Computed values

Formula  System  Theory  Remark  Zr 3d5/2 XPS binding energy referred to the vacuum level of the surface before adsorption and calibrated to a single measured peak [eV]
bare monoclinic ZrO2(-111)  surface Zr atom (bonded to 6 O, and to Cl of the adsorbate; 1.3 Å below the adsorbate-free surface's top heavy atom) beside reacted HCl (split into Cl (on Zr) and H (on O)), coverage 0.75 per nm²  r2SCAN ΔSCF on r2SCAN+rVV10 geometries  its lab check passed, but had no case like this; its calibration, in a metal, may not carry over; other products may be lower; less sure for a transition metal in a compound  186.80